LAK on r²SCAN geometries predicts that an O atom (bonded to 3 Ga; 2.53 Å from the defect) at an O vacancy holding one H (charge +1; as H on metal; the missing O was bonded to 3 Ga; nearest metals Ga at 1.8 Å, Ga at 1.9 Å, Ga at 2.4 Å, Ga at 3.3 Å and Ga at 3.6 Å) in am-Ga$_2$O$_3$ (remark: such values missed their lab check; a learned potential made the glass) has a quadrupole coupling C_Q of ¹⁷O of 6.15 MHz.